Calculated properties

formula, space group, functional, mixing enthalpy with respect to R3 Ga7N3As4 and R3 Ga7N3Sb4 [meV/atom]
Ga7N3Sb2As2, "P1, No. 1", HSE06, 19.00